crystal	space group	system	functional	remark	result	measured
Na<sub>2</sub>HgSiS<sub>4</sub>	I-42m, no. 121	-	MACE-MPA-0 (machine-learned potential)	-	Voigt–Reuss–Hill shear modulus 8.45 GPa; VRH Young's modulus 23.51 GPa; C11 46.16 GPa; C12 37.17 GPa; C13 26.56 GPa; C33 52.05 GPa	-
LaIr<sub>2</sub>In<sub>2</sub> intermetallic	I4/mmm, no. 139	-	r2SCAN+SOC	-	cell volume per atom 22.2 Å3/atom	-
Tl4ICl3	Cm	-	r2SCAN+rVV10	doubtful	hole effective mass (harmonic mean over directions) 0.508 mₑ	-
cobalt nickel phosphide (CoNiP)	P4/nmm, no. 129	-	SevenNet-0 (machine-learned potential)	-	cell volume per atom 11.4 Å3/atom	-
rhombohedral BaTiO3	R3m	-2.4% uniaxial strain along [1-100]	DFT (r2SCAN)	-	theoretical bandgap energy 2.59 eV	unstrained BaTiO3 (perovskite, P4mm): band gap 3.22 eV
Mg6ZnO7	R-3m	-	TASK	-	electron effective mass 0.60 mₑ	-
TaRhPt<sub>2</sub> intermetallic	P4/mmm, no. 123	-	SevenNet-l3i5 (machine-learned potential)	-	bulk modulus B 275 GPa	-
TiZrW2Si2	I4mm	-	r2SCAN+SOC	-	cell volume per atom 16.5 Å3/atom	-
Sr4GeSe5	I4	-	DFT (PBEsol)	-	low-frequency dielectric constant 29.3	-
Ti<sub>3</sub>Ni intermetallic	P4/mmm, no. 123	-	DFT (LDA)	-	N(E) within ~0.2 eV of E<sub>F</sub> 1.124 states/eV per atom; average Fermi velocity 2.408 10⁵ m/s	-
hafnium molybdenum nitride (HfMo<sub>2</sub>N)	P4/nmm, no. 129	-	DFT (PBEsol)	-	softest optical mode frequency at q = 0 (negative if unstable) 86.00 cm⁻¹	-
HgI2	Cmc21	at 0.5 GPa	rVV10	-	theoretical bandgap energy 1.27 eV	HgI2 (β, Cmc21) at ambient pressure: band gap 2.39 eV
GaAl3BAs5	R3m	-2.25% biaxial strain in the (0001) plane, other dimensions held	DFT (PBEsol)	-	softest optical mode frequency at q = 0 (negative if unstable) 45.38 cm⁻¹	-
Mg<sub>2</sub>NiAu intermetallic	Fm-3m, no. 225	-	DFT (LDA)	-	N(E) within ~0.2 eV of E<sub>F</sub> 0.401 states/eV per atom; average Fermi velocity 8.473 10⁵ m/s	-
tantalum tungsten zirconium carbide (TaWZr<sub>2</sub>C<sub>4</sub>)	P2/m, no. 10	-	DFT (PBEsol)	-	softest optical mode frequency at q = 0 (negative if unstable) 101.3 cm⁻¹; λ<sub>ep</sub> 0.653; electron mean free path at 300 K 4.510 nm	-
sodium nickel zinc oxide (Na<sub>2</sub>NiZnO<sub>4</sub>)	P2/m, no. 10	-2.4% uniaxial strain along [100]	DFT (PBEsol)	-	cell volume per atom 10.0 Å3/atom	-